crystal	symmetry	functional	result
Cs3LiPu2Cl9	P-3m1	r2SCAN+U	nearest-neighbour Li–Cl distance 2.60 Å; nearest-neighbour Pu–Cl distance 2.73 Å; nearest-neighbour Cs–Cl distance 3.78 Å
B1 LiH	-	r2SCAN meta-GGA	nearest-neighbour Li–H distance 2.00 Å
Cu2HfSi	Cmcm	r2SCAN meta-GGA	nearest-neighbour Cu–Si distance 2.41 Å; nearest-neighbour Hf–Si distance 2.68 Å
Sr3AuZn3	C2/m	r2SCAN meta-GGA	closest Zn–Zn contact distance 2.55 Å; nearest-neighbour Au–Zn distance 2.64 Å; nearest-neighbour Sr–Zn distance 3.23 Å; nearest-neighbour Sr–Au distance 3.28 Å
MgZrCu2	Fm-3m	r2SCAN meta-GGA	nearest-neighbour Mg–Cu distance 2.75 Å; nearest-neighbour Zr–Cu distance 2.75 Å
Ni2ZrIn	Pmma	r2SCAN meta-GGA	closest Ni–Ni contact distance 2.44 Å; nearest-neighbour Ni–Zr distance 2.53 Å; nearest-neighbour Ni–In distance 2.58 Å
CeTaO4Br	C2/m	r2SCAN meta-GGA	nearest-neighbour Ta–O distance 1.84 Å; nearest-neighbour Ce–O distance 2.19 Å; nearest-neighbour Ce–Br distance 3.00 Å
Hf3Ti7Ga3Sb3	P-62m	r2SCAN meta-GGA	closest Ti–Ti contact distance 2.56 Å; nearest-neighbour Ti–Ga distance 2.70 Å; nearest-neighbour Ti–Sb distance 2.79 Å; nearest-neighbour Hf–Sb distance 2.81 Å